| Compound | Space group | System | Functional | Remark | Result |
|---|---|---|---|---|---|
| ordered Nb0.875Ta0.125 | I4/mmm | - | PET-MAD-S 1.6 (machine-learned potential) | - | c44 9.16 GPa; Voigt-Reuss-Hill Poisson ratio ν_VRH 0.441; vL (polycrystal) 3.654 km/s; polycrystalline shear wave velocity 1.190 km/s; Debye temperature (elastic) 153.2 K |
| Cd3HgZn2Te6 | P3m1 | - | DFT-HSE06 | - | formation enthalpy -0.54 eV/atom |
| Hf2ZrTiN4 | Pmm2 | - | SevenNet-0 (machine-learned potential) | without LO-TO splitting | highest optical phonon frequency at Γ 531 cm-1 |
| PdOsP | F-43m | in the unit cell of OsPdAs | DFT-r2SCAN | - | average nearest-neighbor distance ⟨dNN⟩ 2.494 Å; mean bond length between the P site and its 8 nearest neighbours 2.494 Å |
| TiSi3C4 | Amm2 | - | GFN1-xTB (tight binding) | doubtful | harmonic mean of the directional hole effective masses 3.480 mₑ |
| Zr2N | I41/amd | (001) plane strained biaxially by +4.5%, remaining dimensions unchanged | PET-OMat-S (machine-learned potential) | - | lowest q = 0 optical phonon frequency ν_opt (minus sign if imaginary) 141.8 cm-1 |
| GaTi2P | Cmcm | - | rev-vdW-DF2 | - | electronic density of states near the Fermi level (within about 0.2 eV) 0.572 states/eV per atom |
| Hf2CuP3 | P-4m2 | - | DFT-PBEsol | - | bulk modulus K 145 GPa |
| Al2LaSi2 | P-3m1 | - | r2SCAN-L | - | volume per atom 21.5 A^3/atom |
| Be3As2 | P63/mmc | - | DD-RSH-CAM | - | calculated energy gap 1.58 eV |
| ordered Sc0.25In0.25Al0.5N | P2/m | - | DFT-PBEsol | - | calculated minimum direct band gap 1.923 eV |
| Al5Nb | Amm2 | - | PET-OMAD-S (machine-learned potential) | - | bulk modulus K 102 GPa |